Task: estimate the a test of r²SCAN+rVV10's magnetic order (no splitting calculated) result for Na₂WCl₆ [P2₁/c, no. 14].
Answer: mean AM spin splitting at the HSE06 level 0.000 eV

Q: What does a test of r²SCAN's magnetic order (no splitting calculated) give for Li₂ReO₄ [I4₁md, no. 109]?
A: The mean AM spin splitting at the HSE06 level is 0.000 eV.

Task: estimate the a study of an altermagnet's splitting in HSE06 (with r²SCAN+U's k-mesh correction) result for TlFeO₂ [Ima2, no. 46] (remark: from a coarse k-mesh).
Answer: mean AM spin splitting at the HSE06 level 0.031 eV

Task: estimate the a test of r²SCAN+U's magnetic order (no splitting calculated) result for FeNF3 [P4/mmm].
Answer: mean AM spin splitting at the HSE06 level 0.000 eV

Task: estimate the a test of r²SCAN+U's magnetic order (no splitting calculated) result for BiCoO(AsO₄) [P-1, no. 2].
Answer: mean AM spin splitting at the HSE06 level 0.000 eV

Task: estimate the a study of an altermagnet's splitting in HSE06 (with r²SCAN+U's k-mesh correction) result for Rb₄ScCr₂F₁₂ [I4₁md, no. 109] (remark: from a coarse k-mesh).
Answer: mean AM spin splitting at the HSE06 level 0.076 eV

Q: What does a test of r²SCAN+U's magnetic order (no splitting calculated) give for CsNi₂F₆ [Fd-3m, no. 227]?
A: The mean AM spin splitting at the HSE06 level is 0.000 eV.

Task: estimate the a study of an altermagnet's splitting in HSE06 (with r²SCAN+U's k-mesh correction) result for LiFePO4 [Cmcm].
Answer: mean AM spin splitting at the HSE06 level 0.002 eV

Q: What does a test of r²SCAN+rVV10's magnetic order (no splitting calculated) give for Cs₂OsBrClF₄ [Fmm2, no. 42]?
A: The mean AM spin splitting at the HSE06 level is 0.000 eV.

Task: estimate the a test of r²SCAN's magnetic order (no splitting calculated) result for KCu2Mg2V3O12 [C2/c].
Answer: mean AM spin splitting at the HSE06 level 0.000 eV

Q: What does a test of r²SCAN+rVV10's magnetic order (no splitting calculated) give for OsF4 [Fdd2]?
A: The mean AM spin splitting at the HSE06 level is 0.000 eV.

Task: estimate the a study of an altermagnet's splitting in HSE06 (with r²SCAN+rVV10's k-mesh correction) result for CoICl [Cc, no. 9] (remark: from a coarse k-mesh).
Answer: mean AM spin splitting at the HSE06 level 0.068 eV

Q: What does a study of an altermagnet's splitting in HSE06 (with r²SCAN+rVV10's k-mesh correction) give for KMnCl₃ [Imma, no. 74]?
A: The mean AM spin splitting at the HSE06 level is 0.008 eV.

Task: estimate the a test of r²SCAN+U's magnetic order (no splitting calculated) result for Y₂MnFeO₆ [P2₁/c, no. 14].
Answer: mean AM spin splitting at the HSE06 level 0.000 eV

Q: What does a test of r²SCAN's magnetic order (no splitting calculated) give for PdF₃ [P4₂nm, no. 102]?
A: The mean AM spin splitting at the HSE06 level is 0.000 eV.

Task: estimate the a test of r²SCAN's magnetic order (no splitting calculated) result for NbCrH₇ [C2/c, no. 15].
Answer: mean AM spin splitting at the HSE06 level 0.000 eV

Task: estimate the a test of r²SCAN's magnetic order (no splitting calculated) result for LaCoO3 [Pnma].
Answer: mean AM spin splitting at the HSE06 level 0.000 eV

Task: estimate the a test of r²SCAN+U+rVV10's magnetic order (no splitting calculated) result for CoTeO₄ [P2₁/c, no. 14].
Answer: mean AM spin splitting at the HSE06 level 0.000 eV

Task: estimate the a test of r²SCAN+U's magnetic order (no splitting calculated) result for CsNiCl₃ [P6₃/mmc, no. 194].
Answer: mean AM spin splitting at the HSE06 level 0.000 eV

Q: What does a study of an altermagnet's splitting in HSE06 (with r²SCAN+U+rVV10's k-mesh correction) give for V₂F₇ [Pna2₁, no. 33] (remark: from a coarse k-mesh)?
A: The mean AM spin splitting at the HSE06 level is 0.016 eV.

Task: estimate the a test of r²SCAN's magnetic order (no splitting calculated) result for NaBiCu2O4 [P4/nmm].
Answer: mean AM spin splitting at the HSE06 level 0.000 eV

Task: estimate the a study of an altermagnet's splitting in HSE06 (with r²SCAN+U's k-mesh correction) result for KNiO2 [Ima2].
Answer: mean AM spin splitting at the HSE06 level 0.051 eV

Task: estimate the a study of an altermagnet's splitting in HSE06 (with r²SCAN+U+rVV10's k-mesh correction) result for CoBrCl [I2₁2₁2₁, no. 24] (remark: from a coarse k-mesh).
Answer: mean AM spin splitting at the HSE06 level 0.071 eV

Q: What does a study of an altermagnet's splitting in HSE06 (with r²SCAN's k-mesh correction) give for Ca₃Mn₂O₇ [Cmc2₁, no. 36] (remark: from a coarse k-mesh)?
A: The mean AM spin splitting at the HSE06 level is 0.013 eV.